DFT results

Si4C3Ge (Amm2), neutral Ge-on-C antisite (site 2 of 2), 32-atom cell, from the pure elements / DFT (PBEsol) / formation energy 1.20 eV
beryllium dibromide (P3121), neutral bromine monovacancy (VBr), supercell of 27 atoms, under beryllium-rich conditions / DFT-LDA (remark: doubtful: it includes the strain energy of another functional's geometry) / formation energy 2.89 eV
beta-HgS (F-43m), neutral S interstitial, 32-atom cell, Hg-rich / DFT-LDA (remark: doubtful: it includes the strain energy of another functional's geometry) / formation energy 1.52 eV
Ga2Ge2ScZr (Amm2), neutral scandium monovacancy (VSc), 36-atom cell, chemical potentials of the pure elements / DFT (PBEsol) / formation energy 2.80 eV
GeN8Si5 (I-4), neutral germanium on the silicon site (GeSi) (site 1 of 2), 28-atom cell, chemical potentials of the pure elements / PBE+D3(BJ) (remark: doubtful: it includes the strain energy of another functional's geometry) / formation energy 2.52 eV
Al2Mg (Cmcm), neutral aluminum monovacancy (VAl) (next to 8 Al and 4 Mg), supercell of 36 atoms, under aluminum-rich conditions / r2SCAN meta-GGA (remark: doubtful: it includes the strain energy of another functional's geometry) / formation energy 0.78 eV
Li2Si (R-3m), neutral native lithium interstitial (Li(i)), supercell of 24 atoms, under silicon-rich conditions / MS2 (remark: doubtful: it includes the strain energy of another functional's geometry) / formation energy -0.41 eV
MgO8Zn7 (Pm), neutral oxygen monovacancy (VO) (site 2 of 8), 32-atom cell, chemical potentials of the pure elements / RPBE (remark: doubtful: it includes the strain energy of another functional's geometry) / formation energy 3.74 eV
CoNiSi4 (R-3m), neutral nickel on the cobalt site (NiCo), 24-atom cell, chemical potentials of the pure elements / DFT (PBE) / formation energy 0.45 eV
LiCH3S3 (Pna21), neutral hydrogen monovacancy (VH) (site 3 of 3), 64-atom cell, chemical potentials of the pure elements / PBE+D3 (remark: doubtful: it includes the strain energy of another functional's geometry) / formation energy 1.71 eV
half-Heusler MgPtSb, neutral magnesium monovacancy (VMg), 24-atom cell, chemical potentials of the pure elements / vdW-DF (remark: doubtful: it includes the strain energy of another functional's geometry) / formation energy 2.09 eV
germanium(II) sulfide (R3m), neutral germanium monovacancy (VGe), supercell of 32 atoms, under germanium-rich conditions / optB86b-vdW (remark: doubtful: it includes the strain energy of another functional's geometry) / formation energy 0.58 eV
CMo2NTi2 (I-4m2), neutral molybdenum monovacancy (VMo), 30-atom cell, chemical potentials of the pure elements / r2SCAN meta-GGA (remark: doubtful: it includes the strain energy of another functional's geometry) / formation energy 2.06 eV
As2Ga4In3P5 (Cm), neutral phosphorus monovacancy (VP) (site 3 of 5), 28-atom cell, chemical potentials of the pure elements / DFT (PBE) / formation energy 2.46 eV
NbReSi4 (C2/m), neutral niobium monovacancy (VNb), 36-atom cell, chemical potentials of the pure elements / DFT (PBE) / formation energy 3.64 eV
Al5GaP6 (Cm), neutral aluminum monovacancy (VAl) (site 2 of 5), 36-atom cell, chemical potentials of the pure elements / r2SCAN meta-GGA / formation energy 5.40 eV
GaSe, neutral Ga-on-Se antisite in a sheet, 36-atom cell, Se-rich / DFT-LDA (remark: doubtful: it includes the strain energy of another functional's geometry) / formation energy 4.03 eV
GaAl2B2As5 (Imm2), neutral As vacancy (next to 2 B and 2 Ga), 50-atom cell, from the pure elements / MACE-MPA-0 (machine-learned potential) / formation energy 2.02 eV
PtS4Sn (P2/m), neutral sulfur on the platinum site (SPt), (001) biaxial strain ε = -2.25% ({10-10} in hexagonal indices), 24-atom cell, elemental reference states / DFT (PBEsol) (remark: doubtful: it includes the strain energy of another functional's geometry) / formation energy 2.23 eV
fluorite-type platinum dialuminide, neutral aluminum monovacancy (VAl), supercell of 48 atoms, under aluminum-rich conditions / MACE-MPA-0 (machine-learned potential) / formation energy 2.19 eV
O8ScTa2Y (P2), neutral lithium in an interstitial position (Li(i)), 24-atom cell, chemical potentials of the pure elements / r2SCAN meta-GGA / formation energy 0.78 eV
As3Ga2In (P3m1), neutral arsenic on the gallium site (AsGa) (site 2 of 2), 24-atom cell, chemical potentials of the pure elements / AM05 (remark: doubtful: it includes the strain energy of another functional's geometry) / formation energy 1.57 eV
Cd4S3Se (Pmm2), neutral Cd vacancy (next to 4 S), 32-atom cell, from the pure elements / PET-OMat-S (machine-learned potential) / formation energy 3.89 eV
gallium(II) telluride, neutral tellurium on the gallium site (TeGa) in a sheet, Te-rich, in-plane ε_xx = ε_yy = +2.4%, 36 atoms per cell / MACE-MPA-0 (machine-learned potential) / formation energy 1.02 eV